Simulation summary

Crystal  Theory  Energy per unit interface area [J m⁻²]
MoB/β-Ga2O3(001) interface  r2SCAN  2.19
NbPt2 on β-Ga2O3(100)  r2SCAN  1.58
ScNi/AlN(000-1) interface  r2SCAN  1.42
PtIn2 on 4H-SiC(0001)  r2SCAN  1.71
ReSi on Si(111), with segregated La  r2SCAN  0.38
RhGa on F-terminated diamond(110)  r2SCAN  -3.27
NbAl3/Si(110) interface  r2SCAN  1.28
PtAl2/Ge(111) interface  r2SCAN  0.61
CuS2/Ge(100) interface  r2SCAN  0.11
LaC2/InGaP2(001) interface  r2SCAN  -0.57
Ni3Ge/3C-SiC(100) interface  r2SCAN  1.47
LaPt5 on InAlAs2(001)  r2SCAN  0.59
PdBi2 on AlGaAs2(001)  r2SCAN  0.75
Ta5B6 on GaN(10-10)  r2SCAN  2.12
Er3Si5/Si(110) interface, with Au segregated at the interface  r2SCAN  0.22
SrSi/Si(110) interface, with Ge segregated at the interface  r2SCAN  0.53
CoSi/ZnSe(110) interface  r2SCAN  1.96
VRh3 on BP(001)  r2SCAN  1.19
HfC/Ge(111) interface  r2SCAN  0.96
Tl/AlGaSb2(001) interface  r2SCAN  0.47
Ta2Ni/GaAs(100) interface  r2SCAN  0.77
Sb/InAlP2(001) interface  r2SCAN  0.63
MoSi2 on Si(111), with segregated Ag  r2SCAN  1.76
ZrB2/BAs(001) interface  r2SCAN  1.32
TaB2 on AlAs(110)  r2SCAN  1.43
Mg2Au/β-Ga2O3(100) interface  r2SCAN  -3.04
Ni3Sn4 on AlGaN2(0001)  r2SCAN  1.47
Ga/Ga2AsSb(110) interface  r2SCAN  0.58
Zr3In/β-Ga2O3(001) interface  r2SCAN  -3.81
Zr5Si3 on H-terminated diamond(111)  r2SCAN  0.69
Ti3Pt5 on SiGe(001)  r2SCAN  0.56
RhSi/Si(100) interface, with As segregated at the interface  r2SCAN  1.28